Simulation summary

1. interstitially incorporated Al in amorphous Y2O3, q = +1, EF = Eg/2 above the VBM, average of the lowest-energy sites of all cells: r2SCAN+rVV10 on r2SCAN geometries (remark: not checked against measurements; a learned potential made the glass; charge or spin leaves the guest in some cells; the glass settled further in some cells) heat of solution relative to bulk Al -1.10 eV, E_sol vs. isolated Al atom -4.84 eV
2. corundum (Al2O3), Va_{Al}–Ge_{Al}, charge 0, spin 1, about C1 symmetry, nucleus: Al with 6 O at 1.79 to 2.04 Å, 1.94 Å from the atom with the most spin, mean of 2 alike: HSE06 (remark: the ground state is unsure) e²qQ/h of ²⁷Al -2.81 MHz, asymmetry parameter η 0.88, spin density integrated over the atom's Voronoi cell -0.006 electrons, local s-channel spin population (PAW-sphere projection) -0.002 electrons, integrated p spin density inside the atomic PAW sphere -0.003 electrons, integrated d spin density inside the atomic PAW sphere -0.001 electrons